Simulation summary

rhombohedral HfIn2MgO6 (space group R3, No. 146) / DFT (r2SCAN) (remark: signs depend on the cell's orientation) / nonlinear optical coefficient d11 1.83 pm/V / nonlinear optical coefficient d22 1.66 pm/V / nonlinear optical coefficient d33 -1.41 pm/V / nonlinear optical coefficient d31 0.20 pm/V